r²SCAN+rVV10 predicts that 1,2,4-triazole adsorbed on amorphous SiO2 with 4.1 Si-CH3 per nm² (non-dissociative adsorption, θ = 0.69 nm⁻²) (remark: one small patch, and a learned potential made the glass) has a length of the shortest N-H···O H-bond, measured from the adsorbate H atom to the acceptor of 2.25 Å, a largest C-N bond length change, adsorbed minus free molecule of -0.006 Å, a largest N-H bond length change, adsorbed minus free molecule of 0.005 Å and a largest Δd(N-N) on adsorption of -0.003 Å.